DFT results

r2SCAN+rVV10 predicts that PtNi2Ge4 (space group R-3m) has a formation energy of -0.3 eV atom⁻¹.
PBEsol predicts that BaSr2Sb2 (space group P-3m1) has an elastic Debye temperature θ_D of 172.8 K.
HSE06+BSE predicts that RbAlC2O6 (space group R-3) has a binding energy of the lowest zero-momentum exciton of 3.114 eV, a first bright exciton energy E_X of 5.893 eV and a n at 589 nm including e–h interaction of 1.669.
HSE06 gives Cu2SnGeAs4 (space group I-4) a D(E) averaged from about 0.4 eV below to about 0.4 eV above E_F of 0.384 states/eV per atom, a maximum phonon frequency at Γ (simulation cell) of 256.9 cm-1 and a formation energy referenced to the I-42d phases of CuGeAs2 and CuSnAs2 of 1.335 meV atom⁻¹.